Simulation summary

We ran v2-sregTM on a neutral Be vacancy (site 2 of 3) in Be12Au (I4/mmm) (52-atom cell) and found that its density of states within about 0.4 eV of the Fermi level is 0.216 states/eV per atom.
We ran GGA-PBEsol on La5InTe4 (I4/m) and found that its density of states within about 0.4 eV of the Fermi level is 0.563 states/eV per atom.